Computed values

With r²SCAN, we obtain for Fr2MgF4(100) surface (I4/mmm) (film 8.4 angstroms in thickness) an ionization energy of 6.17 eV.
With HSE06, we obtain for a sheet of GaBNP an ionization energy of 5.93 eV.
Calculations on a two-dimensional crystal of WMoS3Se (Pmn21) (number of layers: 1) with LDA (remark: doubtful) yield an ionization energy of 6.10 eV.
With PBEsol, we obtain for MgSn2Sb2(010) surface (Cmc21) (film 8.6 angstroms in thickness) an ionization energy of 4.47 eV.